Calculated properties

Formula, Symmetry, Case, Functional, Result
B2AsSb, R3m, "neutral B vacancy (next to 3 As and 1 Sb), 28-atom cell, from the pure elements", PBEsol, formation energy 1.48 eV
trirutile ZnSb₂O₆, -, "(001) surface plane, 14.0 Å thick film", PBEsol, surface formation energy 2.10 J/m^2